crystal & symmetry & system & functional & mean density of states in a window of roughly ±0.4 eV centred on E$_F$ [states/eV per atom] \\
\hline
In5AlP3Sb3 & Amm2 & on the lattice of In5AlAs3Sb3 & r2SCAN & 0.364 \\